| crystal | case | method | remark | Co 2p3/2 binding energy (referenced to the Fermi level, calibrated to one measured line) [eV] |
|---|---|---|---|---|
| pristine Co(0001) | surface Co atom (bonded to 9 Co, and to I of the adsorbate; level with the adsorbate-free surface's top heavy atom; one of 3 alike) beside reacted HI (split into I (on Co) and H (on Co)), adsorption density 1.19 nm⁻² | RPBE ΔSCF on r2SCAN+rVV10 geometries | its lab check passed, but had no case like this; its calibration, in a metal, may not carry over; other products may be lower; about the mean of a spin-split line | 778.10 |